DFT results

Ba-Ca-Ga compound BaCaGa₄ (Imm2) | r²SCAN (remark: metallic, and in good metals electrons carry most of the heat) | B/G ratio: 1.33 | compressional wave velocity: 4.12 km/s | transverse wave speed cT: 2.52 km/s | average elastic wave velocity vm: 2.78 km/s | Debye temperature θD: 289 K | minimum lattice thermal conductivity: 0.62 W/m·K
barium magnesium indium germanide Ba₂Mg₃InGe₄ (P-4m2) | r²SCAN (remark: metallic, and in good metals electrons carry most of the heat) | B/G ratio: 1.60 | compressional wave velocity: 4.20 km/s | transverse wave speed cT: 2.45 km/s | average elastic wave velocity vm: 2.72 km/s | Debye temperature θD: 276 K | minimum lattice thermal conductivity: 0.59 W/m·K
Ti8Se3 (C2/m) | r²SCAN (remark: metallic, and in good metals electrons carry most of the heat) | B/G ratio: 1.76 | compressional wave velocity: 6.22 km/s | transverse wave speed cT: 3.53 km/s | average elastic wave velocity vm: 3.93 km/s | Debye temperature θD: 458 K | minimum lattice thermal conductivity: 1.1 W/m·K
Ti-Fe-Al compound TiFe₅Al₄ (P4/mmm) | r²SCAN (remark: metallic, and in good metals electrons carry most of the heat) | B/G ratio: 1.42 | compressional wave velocity: 6.79 km/s | transverse wave speed cT: 4.09 km/s | average elastic wave velocity vm: 4.52 km/s | Debye temperature θD: 582 K | minimum lattice thermal conductivity: 1.6 W/m·K
Y-Pt-Cu-Ga compound YPt₄CuGa₂ (R-3m) | r²SCAN (remark: metallic, and in good metals electrons carry most of the heat) | B/G ratio: 3.39 | compressional wave velocity: 3.92 km/s | transverse wave speed cT: 1.80 km/s | average elastic wave velocity vm: 2.03 km/s | Debye temperature θD: 237 K | minimum lattice thermal conductivity: 0.64 W/m·K
calcium scandium ruthenium oxide Ca₂ScRuO₆ (P2₁/c) | r²SCAN | B/G ratio: 1.86 | compressional wave velocity: 8.01 km/s | transverse wave speed cT: 4.48 km/s | average elastic wave velocity vm: 4.99 km/s | Debye temperature θD: 652 K | minimum lattice thermal conductivity: 1.8 W/m·K
Rh₂SbTe₂ (P6₃/mmc) | r²SCAN+rVV10 (remark: metallic, and in good metals electrons carry most of the heat) | B/G ratio: 2.28 | compressional wave velocity: 3.65 km/s | transverse wave speed cT: 1.92 km/s | average elastic wave velocity vm: 2.14 km/s | Debye temperature θD: 228 K | minimum lattice thermal conductivity: 0.53 W/m·K
barium iron fluoride Ba₂Fe₃F₁₀ (P2₁/c) | r²SCAN+U | B/G ratio: 2.86 | compressional wave velocity: 4.48 km/s | transverse wave speed cT: 2.19 km/s | average elastic wave velocity vm: 2.46 km/s | Debye temperature θD: 302 K | minimum lattice thermal conductivity: 0.84 W/m·K
Zr-In compound Zr₂In₃ (P4/m) | r²SCAN (remark: metallic, and in good metals electrons carry most of the heat) | B/G ratio: 1.72 | compressional wave velocity: 4.59 km/s | transverse wave speed cT: 2.63 km/s | average elastic wave velocity vm: 2.92 km/s | Debye temperature θD: 309 K | minimum lattice thermal conductivity: 0.69 W/m·K
scandium hafnium iron telluride Sc₃Hf₃FeTe₂ (Amm2) | r²SCAN (remark: metallic, and in good metals electrons carry most of the heat) | B/G ratio: 1.80 | compressional wave velocity: 4.33 km/s | transverse wave speed cT: 2.45 km/s | average elastic wave velocity vm: 2.72 km/s | Debye temperature θD: 292 K | minimum lattice thermal conductivity: 0.67 W/m·K
magnesium iron niobium oxide Mg₂FeNb₂O₈ (C2/c) | r²SCAN+U | B/G ratio: 2.30 | compressional wave velocity: 6.89 km/s | transverse wave speed cT: 3.62 km/s | average elastic wave velocity vm: 4.04 km/s | Debye temperature θD: 538 K | minimum lattice thermal conductivity: 1.6 W/m·K
Sc-Zn compound Sc₃Zn₁₁ (Immm) | r²SCAN (remark: metallic, and in good metals electrons carry most of the heat) | B/G ratio: 2.47 | compressional wave velocity: 4.74 km/s | transverse wave speed cT: 2.43 km/s | average elastic wave velocity vm: 2.72 km/s | Debye temperature θD: 321 K | minimum lattice thermal conductivity: 0.84 W/m·K
Mg-Zr-Sn compound MgZr₅Sn₃ (P6₃/mcm) | r²SCAN (remark: metallic, and in good metals electrons carry most of the heat) | B/G ratio: 2.20 | compressional wave velocity: 4.90 km/s | transverse wave speed cT: 2.61 km/s | average elastic wave velocity vm: 2.92 km/s | Debye temperature θD: 310 K | minimum lattice thermal conductivity: 0.72 W/m·K
Mg4Pt2Ga3 (C2/m) | r²SCAN (remark: metallic, and in good metals electrons carry most of the heat) | B/G ratio: 1.94 | compressional wave velocity: 4.37 km/s | transverse wave speed cT: 2.42 km/s | average elastic wave velocity vm: 2.69 km/s | Debye temperature θD: 307 K | minimum lattice thermal conductivity: 0.75 W/m·K
thallium erbium telluride TlErTe₂ (R-3m) | r²SCAN+rVV10 | B/G ratio: 1.63 | compressional wave velocity: 2.95 km/s | transverse wave speed cT: 1.71 km/s | average elastic wave velocity vm: 1.90 km/s | Debye temperature θD: 176 K | minimum lattice thermal conductivity: 0.34 W/m·K
barium nickel ruthenium oxide Ba₂NiRuO₆ (R-3m) | r²SCAN+U (remark: metallic, and in good metals electrons carry most of the heat) | B/G ratio: 2.63 | compressional wave velocity: 5.26 km/s | transverse wave speed cT: 2.64 km/s | average elastic wave velocity vm: 2.96 km/s | Debye temperature θD: 371 K | minimum lattice thermal conductivity: 1.0 W/m·K
calcium lanthanum yttrium sulfide Ca₂LaYS₄ (P2/m) | r²SCAN (remark: metallic, and in good metals electrons carry most of the heat) | B/G ratio: 1.60 | compressional wave velocity: 5.91 km/s | transverse wave speed cT: 3.45 km/s | average elastic wave velocity vm: 3.82 km/s | Debye temperature θD: 400 K | minimum lattice thermal conductivity: 0.88 W/m·K
Ca-Ni-Ga compound Ca₃Ni₄Ga₂ (C2/m) | r²SCAN (remark: metallic, and in good metals electrons carry most of the heat) | B/G ratio: 2.40 | compressional wave velocity: 4.75 km/s | transverse wave speed cT: 2.46 km/s | average elastic wave velocity vm: 2.75 km/s | Debye temperature θD: 310 K | minimum lattice thermal conductivity: 0.77 W/m·K
ScRh4ZnIn2 (P4/mmm) | r²SCAN (remark: metallic, and in good metals electrons carry most of the heat) | B/G ratio: 2.21 | compressional wave velocity: 5.26 km/s | transverse wave speed cT: 2.80 km/s | average elastic wave velocity vm: 3.13 km/s | Debye temperature θD: 372 K | minimum lattice thermal conductivity: 0.97 W/m·K
ZrNF (P2₁/c) | r²SCAN | B/G ratio: 2.46 | compressional wave velocity: 6.77 km/s | transverse wave speed cT: 3.48 km/s | average elastic wave velocity vm: 3.89 km/s | Debye temperature θD: 497 K | minimum lattice thermal conductivity: 1.4 W/m·K
SrCa₂SiO (P4/mmm) | r²SCAN | B/G ratio: 1.22 | compressional wave velocity: 6.35 km/s | transverse wave speed cT: 3.97 km/s | average elastic wave velocity vm: 4.38 km/s | Debye temperature θD: 462 K | minimum lattice thermal conductivity: 1.0 W/m·K
Ti-V-Mo compound Ti₂V₂Mo (C2/m) | r²SCAN (remark: metallic, and in good metals electrons carry most of the heat) | B/G ratio: 3.05 | compressional wave velocity: 5.38 km/s | transverse wave speed cT: 2.57 km/s | average elastic wave velocity vm: 2.89 km/s | Debye temperature θD: 347 K | minimum lattice thermal conductivity: 0.95 W/m·K
MgGe(PO₄)₂ (C2/m) | r²SCAN | B/G ratio: 1.28 | compressional wave velocity: 7.36 km/s | transverse wave speed cT: 4.55 km/s | average elastic wave velocity vm: 5.02 km/s | Debye temperature θD: 683 K | minimum lattice thermal conductivity: 1.9 W/m·K
Y2NiIrIn4 (Amm2) | r²SCAN (remark: metallic, and in good metals electrons carry most of the heat) | B/G ratio: 2.39 | compressional wave velocity: 4.17 km/s | transverse wave speed cT: 2.16 km/s | average elastic wave velocity vm: 2.42 km/s | Debye temperature θD: 260 K | minimum lattice thermal conductivity: 0.62 W/m·K
Y₄GeTeS₂ (P2/m) | r²SCAN (remark: metallic, and in good metals electrons carry most of the heat) | B/G ratio: 1.58 | compressional wave velocity: 5.21 km/s | transverse wave speed cT: 3.05 km/s | average elastic wave velocity vm: 3.38 km/s | Debye temperature θD: 348 K | minimum lattice thermal conductivity: 0.75 W/m·K
C16H24Cl4CuN2 (C2) | r²SCAN+rVV10 | B/G ratio: 2.48 | compressional wave velocity: 3.34 km/s | transverse wave speed cT: 1.71 km/s | average elastic wave velocity vm: 1.92 km/s | Debye temperature θD: 262 K | minimum lattice thermal conductivity: 0.79 W/m·K
Ca-La-Rh-Sn compound CaLaRh₄Sn₂ (P-6m2) | r²SCAN (remark: metallic, and in good metals electrons carry most of the heat) | B/G ratio: 2.09 | compressional wave velocity: 3.76 km/s | transverse wave speed cT: 2.03 km/s | average elastic wave velocity vm: 2.27 km/s | Debye temperature θD: 247 K | minimum lattice thermal conductivity: 0.58 W/m·K
NiP₂O₆ (C2/c) | r²SCAN+U | B/G ratio: 1.62 | compressional wave velocity: 6.36 km/s | transverse wave speed cT: 3.70 km/s | average elastic wave velocity vm: 4.11 km/s | Debye temperature θD: 541 K | minimum lattice thermal conductivity: 1.5 W/m·K
ZrRhCu4 (F-43m) | r²SCAN (remark: metallic, and in good metals electrons carry most of the heat) | B/G ratio: 2.62 | compressional wave velocity: 5.38 km/s | transverse wave speed cT: 2.71 km/s | average elastic wave velocity vm: 3.03 km/s | Debye temperature θD: 382 K | minimum lattice thermal conductivity: 1.1 W/m·K
BaPF (Cmcm) | r²SCAN (remark: metallic, and in good metals electrons carry most of the heat) | B/G ratio: 1.87 | compressional wave velocity: 4.30 km/s | transverse wave speed cT: 2.40 km/s | average elastic wave velocity vm: 2.68 km/s | Debye temperature θD: 282 K | minimum lattice thermal conductivity: 0.64 W/m·K
TlSbF₄ (P2₁/c) | r²SCAN | B/G ratio: 3.09 | compressional wave velocity: 2.11 km/s | transverse wave speed cT: 1.00 km/s | average elastic wave velocity vm: 1.13 km/s | Debye temperature θD: 129 K | minimum lattice thermal conductivity: 0.34 W/m·K
Sc4InSnN2 (P-6m2) | r²SCAN (remark: metallic, and in good metals electrons carry most of the heat) | B/G ratio: 1.44 | compressional wave velocity: 6.36 km/s | transverse wave speed cT: 3.81 km/s | average elastic wave velocity vm: 4.22 km/s | Debye temperature θD: 488 K | minimum lattice thermal conductivity: 1.2 W/m·K